Calculated properties

The reaction Ga(CH3)3(g) → Ga(CH3)2* + CH3* (dissociative adsorption; Ga(CH3)2 goes to the Sb atom and CH3 to the Ga atom) at two bonded surface atoms (bare Ga and bare Sb) on clean GaAs(110) (1.35 nm² cell) was studied in r²SCAN+rVV10, where its Bader net atomic charge on the reacting Sb atom, transition state equals -0.54 e and its Bader net atomic charge on the reacting C atom, transition state equals -0.48 e.

The reaction H2O(g) → OH* + H* (dissociative adsorption; OH goes to the Al atom and H to the Sb atom) at two bonded surface atoms (bare Al and bare Sb) on clean AlSb(110) surface (1.61 nm² supercell) was studied in r²SCAN+rVV10, where its Bader net atomic charge on the reacting Sb atom, transition state equals -1.12 e, its Bader net atomic charge on the reacting Al atom, transition state equals 2.00 e, its Bader net atomic charge on the reacting O atom, transition state equals -1.34 e and its Bader net atomic charge on the reacting H atom, transition state equals -0.03 e.